DFT (PBEsol) run on SiO2(101) (α-cristobalite, 4.9 single silanols/nm²), band of the antisymmetric C-H stretch of CH3 bonded to N (the highest in wavenumber of 3 such; 3 modes per cell) at the reacting site after the step Hf-O-H* + SiH(NMe2)3 → Hf-O-SiH(NMe2)2* + HNMe2 (earlier: HfCl4 binds at O-H and loses Cl as HCl, then H2O replaces the grafted group's Cl with OH, releasing HCl (three times)), cell area 1.6 nm² (remark: such values missed their lab check in r2SCAN+rVV10; the product may have lower forms) finished: harmonic wavenumber (intensity-weighted mean) = 3034 cm-1